DFT results

The (100) surface of Fe4CoPdNi2 (I4mm) (5.4 Å film) was studied in DFT (PBEsol), where its work function φ equals 4.79 eV.
the (100) Pd₄Au₃Al surface (I4/mmm, tetragonal) (4.1 Å thick layer) was studied in DFT (PBEsol) (remark: doubtful), where its density of states within about 0.2 eV of the Fermi energy equals 0.324 states/eV per atom.
the (100) CaLa₂Ni₂ surface (Cmmm, orthorhombic) (8.3 Å thick layer) was studied in hybrid DFT (HSE06) (remark: doubtful: it includes the strain energy of another functional's geometry), where its E_surf equals 0.73 J m-2.
Within SevenNet-l3i5 (machine-learned potential), an As substitutional on S (next to 1 Sb) in Rb₂Ba₃Cu₂Sb₂S₁₀ (P1̄, triclinic) (on 1 of 20 sublattice sites) is found to have a ΔE_sub of 1.84 eV.
Within DFT (PBEsol), ordered Hf₀.₈₇₅Zr₀.₁₂₅N (P1̄, triclinic) is found to have a density of states within about 0.4 eV of the Fermi energy of 0.308 states/eV per atom.
ZrGeO₄ (P2₁/c, monoclinic) was studied in HSE06@PBE, where its calculated E_gap equals 4.40 eV.
A sheet of Ta₂S (P4/nmm, tetragonal) (2-layer stack) was studied in rVV10, where its calculated E_gap equals 0.00 eV.
Within DFT (r2SCAN), the (112̄0) SrTiSn₃ surface (P6₃/mmc, hexagonal) (6.9 Å thick layer) is found to have a density of states within about 0.2 eV of the Fermi energy of 0.827 states/eV per atom.
Within DFT (r2SCAN), MgPtP (Pmc2₁, orthorhombic) is found to have a density of states within about 0.4 eV of the Fermi energy of 0.209 states/eV per atom.
Within v2-sregTM, a neutral N interstitial in LaY3Te4 (Cmmm) (48-atom cell) is found to have a density of states within about 0.4 eV of the Fermi energy of 0.589 states/eV per atom.
Within DFT (r2SCAN), a Sn substitutional on P (next to 1 B) in Ga₂B₃P₅ (Imm2, orthorhombic) (on 1 of 15 sublattice sites) is found to have a ΔE_sub of 2.80 eV.
Ca₂Rh₂SnSiN₂ (P2₁/m, monoclinic) was studied in hybrid DFT (HSE06), where its formation energy from the elements equals -0.79 eV per atom.